First-principles data

Compound	Symmetry	Functional	Result
LaNaOS	#129	HSE06	calculated band-gap energy 4.16 eV
Zr2CSn MAX phase	P63/mmc	PBEsol	volume per atom 17.6 Å³ per atom